When Al1 Pd1 (P213, no. 198) is calculated with DFT-r2SCAN, the density of states at the Fermi level is 0.25 per eV per atom.
We ran r2SCAN+rVV10 on Cl5 Sn2 Tl1 (I4/mcm, no. 140) and found that its average electron effective mass is 0.62 m_e.
When TaFe3 (Fm-3m) is calculated with DFT-r2SCAN, the ε2 at 0.5 eV excluding the intraband (Drude) term is 52, the ε2 at 0.75 eV excluding the intraband (Drude) term is 33, the ε2 at 1 eV excluding the intraband (Drude) term is 23, the ε2 at 1.25 eV excluding the intraband (Drude) term is 19, the ε2 at 1.5 eV excluding the intraband (Drude) term is 19 and the ε2 at 2 eV excluding the intraband (Drude) term is 27.
When CrPd12Bi3 (P4/mmm) is calculated with DFT-r2SCAN, the maximum spin moment within an atomic sphere is 3.57 μB.